Simulation summary

## rock-salt titanium nitride (space group Fm-3m)
DFT-PBEsol results
Fermi-level density of states: 0.411 states/eV per atom
mean carrier speed at the Fermi energy: 7.297 10⁵ m/s

## rhodium (space group Fm-3m)
DFT-r2SCAN results
Fermi-level density of states: 1.206 states/eV per atom
mean carrier speed at the Fermi energy: 6.496 10⁵ m/s
modulus of rigidity (Hill average): 164.1 GPa
Young's modulus (Voigt–Reuss–Hill average): 412.5 GPa
elastic stiffness constant C11: 447.5 GPa
elastic stiffness constant C12: 200.5 GPa
measured: shear modulus = 154.2 GPa, Young's modulus = 386.4 GPa (fcc, annealed), C11 = 413 GPa (fcc, 300 K), C12 = 194 GPa (single crystal)

## O6Sr2VZr (space group P4/mmm), +4.5% biaxial strain parallel to (001)
DFT-PBE results
Fermi-level density of states: 0.287 states/eV per atom
spin polarization near EF: 100 %
largest on-site spin moment: 0.807 Bohr magnetons
strain energy per atom: 49.25 meV/atom
mean in-plane stress σ∥ (positive = tensile): 12.32 GPa

## AlCu2InPt2 (space group P-6m2)
DFT-PBE results
Fermi-level density of states: 0.299 states/eV per atom

## GeNiPtSi (space group Pmn21), +2.25% biaxial strain parallel to (100)
DFT-PBE results
Fermi-level density of states: 0.303 states/eV per atom

## Zr3O (space group R-3c)
DFT-r2SCAN results
Fermi-level density of states: 0.335 states/eV per atom

## CoNiRu (space group I4mm)
DFT-r2SCAN results
Fermi-level density of states: 1.066 states/eV per atom
mean carrier speed at the Fermi energy: 3.704 10⁵ m/s
spin polarization near EF: -4.44 %
largest on-site spin moment: 1.952 Bohr magnetons

## PdPtZn2 (space group Pmmm)
DFT-PBEsol results
Fermi-level density of states: 0.199 states/eV per atom
mean carrier speed at the Fermi energy: 11.19 10⁵ m/s

## 1T-chromium ditelluride (space group P-3m1), constrained to the RhTe2 lattice
r2SCAN+rVV10 results
Fermi-level density of states: 0.549 states/eV per atom
mean carrier speed at the Fermi energy: 5.801 10⁵ m/s
spin polarization near EF: 6.43 %
largest on-site spin moment: 3.121 Bohr magnetons

## Ga2PSb (space group R-3m), on the lattice of In2PSb
DFT-PBEsol results
remark: doubtful
Fermi-level density of states: 0.555 states/eV per atom
mean carrier speed at the Fermi energy: 9.655 10⁵ m/s

## RuNbO4 (space group Cmmm)
DFT (LDA) results
Fermi-level density of states: 0.721 states/eV per atom
largest on-site spin moment: 0.001 Bohr magnetons

## Ti (space group Im-3m)
revPBE results
Fermi-level density of states: 2.289 states/eV per atom
mean carrier speed at the Fermi energy: 2.906 10⁵ m/s